Task: estimate the PET-OMat-S (machine-learned potential) result for V₅Si [No. 65].
Answer: Hill-averaged shear modulus G_H 61.11 GPa, Hill Young's modulus E_H 165.0 GPa, Hill-averaged Poisson ratio 0.350, longitudinal acoustic velocity (polycrystalline average) 6.685 km s⁻¹, polycrystalline shear wave velocity 3.209 km s⁻¹ and elastic-constant Debye temperature T_D 454.6 K

Q: What does SevenNet-l3i5 (machine-learned potential) give for TiMnAu₄ [No. 12]?
A: The Hill-averaged shear modulus G_H is 20.61 GPa, the Hill Young's modulus E_H is 58.34 GPa, the Hill-averaged Poisson ratio is 0.416, the longitudinal acoustic velocity (polycrystalline average) is 3.163 km s⁻¹, the polycrystalline shear wave velocity is 1.202 km s⁻¹ and the elastic-constant Debye temperature T_D is 157.0 K.

Q: What does PET-OMat-S (machine-learned potential) give for Ti2Au2Cu2InAl [P-4m2]?
A: The Hill-averaged shear modulus G_H is 32.06 GPa, the Hill Young's modulus E_H is 88.60 GPa, the elastic stiffness constant C11 is 195.8 GPa, the elastic stiffness constant C12 is 60.68 GPa, the elastic stiffness constant C13 is 118.1 GPa and the elastic stiffness constant C33 is 140.9 GPa.

Task: estimate the MACE-MPA-0+D3(BJ) (machine-learned potential) result for Sr₃SSe₂ [No. 164].
Answer: Hill-averaged shear modulus G_H 31.60 GPa, Hill Young's modulus E_H 77.78 GPa, elastic stiffness constant C11 87.99 GPa, elastic stiffness constant C12 24.58 GPa, elastic stiffness constant C13 32.36 GPa and elastic stiffness constant C33 78.95 GPa

Q: What does Stillinger-Weber (force field) give for ZnCd₃SeS₂Te [No. 8]?
A: The Hill-averaged shear modulus G_H is 31.75 GPa, the Hill Young's modulus E_H is 81.10 GPa, the maximum zone-centre phonon frequency ω_max of the modelled cell is 403.1 cm⁻¹, the Zn₄SeS₂Te–Cd₄SeS₂Te mixing energy (Cm endmembers as reference) is 16.73 meV atom⁻¹, the Hill-averaged Poisson ratio is 0.277 and the longitudinal acoustic velocity (polycrystalline average) is 4.399 km s⁻¹.

Task: estimate the LDA result for As₄Te₄SeS [No. 10].
Answer: Hill-averaged shear modulus G_H 25.83 GPa, Hill Young's modulus E_H 64.12 GPa, Hill-averaged Poisson ratio 0.241, longitudinal acoustic velocity (polycrystalline average) 3.522 km s⁻¹ and polycrystalline shear wave velocity 2.056 km s⁻¹

Task: estimate the SevenNet-0 (machine-learned potential) result for BaAuAl₂Ge [No. 107].
Answer: Hill-averaged shear modulus G_H 16.39 GPa, Hill Young's modulus E_H 44.65 GPa, elastic stiffness constant C11 82.67 GPa, elastic stiffness constant C12 44.18 GPa, elastic stiffness constant C13 43.52 GPa and elastic stiffness constant C33 62.28 GPa

Q: What does MACE-MPA-0 (machine-learned potential) give for MnCo₃Se₄ [No. 215]?
A: The Hill-averaged shear modulus G_H is 20.75 GPa, the Hill Young's modulus E_H is 53.55 GPa, the elastic stiffness constant C11 is 73.10 GPa, the elastic stiffness constant C12 is 27.35 GPa, the elastic stiffness constant C44 is 19.44 GPa and the Hill-averaged Poisson ratio is 0.290.

Task: estimate the PET-OMat-S (machine-learned potential) result for KBeN [Cmce] (remark: doubtful: it relaxed to a cell whose proportions differ from the given one's by over 8%).
Answer: Hill-averaged shear modulus G_H 34.34 GPa, Hill Young's modulus E_H 79.58 GPa, Hill-averaged Poisson ratio 0.159, longitudinal acoustic velocity (polycrystalline average) 6.139 km s⁻¹, polycrystalline shear wave velocity 3.909 km s⁻¹ and elastic-constant Debye temperature T_D 515.4 K

Task: estimate the PET-MAD-S 1.6 (machine-learned potential) result for ordered AlP₀.₈Sb₀.₂ [No. 82].
Answer: Hill-averaged shear modulus G_H 42.66 GPa, Hill Young's modulus E_H 106.6 GPa, elastic stiffness constant C11 118.6 GPa, elastic stiffness constant C12 41.97 GPa, elastic stiffness constant C13 51.92 GPa and elastic stiffness constant C33 109.3 GPa

Q: What does SevenNet-0 (machine-learned potential) give for WNi₃Mg₂ [No. 123] (remark: doubtful: it relaxed to a cell whose proportions differ from the given one's by over 8%)?
A: The Hill-averaged shear modulus G_H is 29.91 GPa, the Hill Young's modulus E_H is 83.43 GPa, the elastic stiffness constant C11 is 154.0 GPa, the elastic stiffness constant C12 is 107.2 GPa, the elastic stiffness constant C13 is 131.6 GPa and the elastic stiffness constant C33 is 157.2 GPa.

Q: What does PET-MAD-S 1.6 (machine-learned potential) give for Hg2Zn3Se4Te [R3m]?
A: The Hill-averaged shear modulus G_H is 20.82 GPa, the Hill Young's modulus E_H is 55.02 GPa, the elastic stiffness constant C11 is 79.12 GPa, the elastic stiffness constant C12 is 34.74 GPa, the elastic stiffness constant C13 is 33.53 GPa and the elastic stiffness constant C33 is 102.5 GPa.

Task: estimate the PET-MAD-S 1.6 (machine-learned potential) result for MgCd₂Zn₂Te₅ [No. 160].
Answer: Hill-averaged shear modulus G_H 15.68 GPa, Hill Young's modulus E_H 41.65 GPa, elastic stiffness constant C11 62.61 GPa, elastic stiffness constant C12 30.22 GPa, elastic stiffness constant C13 25.33 GPa and elastic stiffness constant C33 76.30 GPa

Q: What does MACE-MPA-0+D3(BJ) (machine-learned potential) give for ZnCdHgO₃ [No. 1]?
A: The Hill-averaged shear modulus G_H is 17.19 GPa, the Hill Young's modulus E_H is 48.87 GPa, the maximum zone-centre phonon frequency ω_max of the modelled cell is 491.0 cm⁻¹, the ZnCd₂O₃–ZnHg₂O₃ mixing energy (Cc endmembers as reference) is 1.154 meV atom⁻¹, the Hill-averaged Poisson ratio is 0.422 and the longitudinal acoustic velocity (polycrystalline average) is 4.066 km s⁻¹.

Q: What does PET-MAD-S 1.6 (machine-learned potential) give for CsRbCa₂Bi₂ [No. 99]?
A: The Hill-averaged shear modulus G_H is 10.45 GPa, the Hill Young's modulus E_H is 25.62 GPa, the elastic stiffness constant C11 is 37.07 GPa, the elastic stiffness constant C12 is 2.25 GPa, the elastic stiffness constant C13 is 9.14 GPa and the elastic stiffness constant C33 is 25.22 GPa.

Q: What does PET-OMAD-S (machine-learned potential) give for ZrGaSi₂ [No. 139]?
A: The Hill-averaged shear modulus G_H is 60.72 GPa, the Hill Young's modulus E_H is 156.6 GPa, the elastic stiffness constant C11 is 191.9 GPa, the elastic stiffness constant C12 is 115.9 GPa, the elastic stiffness constant C13 is 70.35 GPa and the elastic stiffness constant C33 is 218.3 GPa.

Q: What does MACE-MPA-0 (machine-learned potential) give for LiCaP [No. 194]?
A: The Hill-averaged shear modulus G_H is 35.31 GPa, the Hill Young's modulus E_H is 84.29 GPa, the elastic stiffness constant C11 is 105.0 GPa, the elastic stiffness constant C12 is 27.29 GPa, the elastic stiffness constant C13 is 21.43 GPa and the elastic stiffness constant C33 is 70.76 GPa.

Task: estimate the MACE-MPA-0 (machine-learned potential) result for ScTiPt4Al2 [P4/mmm] (remark: doubtful: it relaxed to a cell whose proportions differ from the given one's by over 8%).
Answer: Hill-averaged shear modulus G_H 46.08 GPa, Hill Young's modulus E_H 127.2 GPa, elastic stiffness constant C11 222.8 GPa, elastic stiffness constant C12 127.5 GPa, elastic stiffness constant C13 166.6 GPa and elastic stiffness constant C33 247.5 GPa

Q: What does PET-OMat-S (machine-learned potential) give for Zr3PdAl3Ge2 [P-62m]?
A: The Hill-averaged shear modulus G_H is 23.49 GPa, the Hill Young's modulus E_H is 65.94 GPa, the elastic stiffness constant C11 is 126.8 GPa, the elastic stiffness constant C12 is 120.0 GPa, the elastic stiffness constant C13 is 86.45 GPa and the elastic stiffness constant C33 is 192.0 GPa.

Q: What does MACE-MPA-0 (machine-learned potential) give for La₂OSe₂ [No. 72]?
A: The Hill-averaged shear modulus G_H is 27.22 GPa, the Hill Young's modulus E_H is 72.59 GPa, the Hill-averaged Poisson ratio is 0.333, the longitudinal acoustic velocity (polycrystalline average) is 4.202 km s⁻¹, the polycrystalline shear wave velocity is 2.101 km s⁻¹ and the elastic-constant Debye temperature T_D is 242.2 K.

Q: What does r2SCAN give for CaMgSi [P4/nmm]?
A: The Hill-averaged shear modulus G_H is 40.27 GPa, the Hill Young's modulus E_H is 96.09 GPa, the elastic stiffness constant C11 is 116.6 GPa, the elastic stiffness constant C12 is 8.33 GPa and the elastic stiffness constant C13 is 31.64 GPa.

Q: What does PET-MAD-S 1.6 (machine-learned potential) give for YCu₂Sn [No. 225]?
A: The Hill-averaged shear modulus G_H is 31.17 GPa, the Hill Young's modulus E_H is 82.89 GPa, the elastic stiffness constant C11 is 125.0 GPa, the elastic stiffness constant C12 is 54.24 GPa, the elastic stiffness constant C13 is 63.55 GPa and the elastic stiffness constant C33 is 116.4 GPa.

Task: estimate the MACE-MPA-0 (machine-learned potential) result for Hg₄SnSe₅ [No. 139].
Answer: Hill-averaged shear modulus G_H 17.11 GPa, Hill Young's modulus E_H 46.03 GPa, elastic stiffness constant C11 86.22 GPa, elastic stiffness constant C12 48.57 GPa, elastic stiffness constant C13 36.69 GPa and elastic stiffness constant C33 52.42 GPa

Q: What does PET-OMAD-S (machine-learned potential) give for CaLaCdCu [F-43m]?
A: The Hill-averaged shear modulus G_H is 19.56 GPa, the Hill Young's modulus E_H is 51.77 GPa, the elastic stiffness constant C11 is 66.89 GPa, the elastic stiffness constant C12 is 39.71 GPa, the elastic stiffness constant C44 is 24.98 GPa and the Hill-averaged Poisson ratio is 0.323.